Computed values

Crystal; Space group; System; Functional; Remark; ⁶⁹Ga A-tensor eigenvalue of least magnitude [MHz]; Gallium-69 hyperfine parameter along the principal axis of second-strongest coupling [MHz]; ⁶⁹Ga principal hyperfine coupling constant (largest in magnitude) [MHz]
wurtzite GaN; P6_3mc, hexagonal; (Fe(Ga) + Sn(Ga)) complex, charge 0, spin 2, about Cs symmetry, nucleus: Ga with 4 N at 1.90 to 1.97 Å, 3.2 Å from the atom with the most spin, mean of 2 alike; HSE06 hybrid DFT; the isotropic part lacks core polarization; 5.24; 6.02; 7.31
β-Ga2O3; C2/m, monoclinic; (Cl(O) + N(O)) complex, charge +1, spin 1/2, on the O site with 3 Ga at a mean 1.91 Å and the O site with 3 Ga at a mean 1.87 Å, about C1 symmetry, nucleus: Ga with 3 O at 1.83 to 1.86 Å and 1 N at 1.89 Å, 1.89 Å from the atom with the most spin; HSE06 hybrid DFT; the isotropic part lacks core polarization; -114; -121; -123